DFT results

Calculations on Ba3La4O9 (space group R3) with HSE06 with spin-orbit coupling where it matters, over all directions yield a me* of 0.59 m0.

With DFT-r2SCAN, we obtain for B1 scandium phosphide a shear modulus μ of 70 GPa and a modulus of elasticity of 171 GPa.

With DFT-r2SCAN, we obtain for La2RhZn (space group Amm2) a mass density of 7.22 g/cm3, a ΔE vs. competing phases of 56 meV/atom, a cohesive energy per atom of 4.22 eV/atom and an electronic DOS g(EF) of 0.90 per eV per atom.

Calculations on the Sm2O2Te(001) surface (space group I4/mmm) with r2SCAN+D3 (remark: 4f levels left out) yield a semilocal ionisation potential IP = E_vac − EV of 6.24 eV and a depth of the conduction band minimum below the vacuum level in semilocal DFT of 4.41 eV.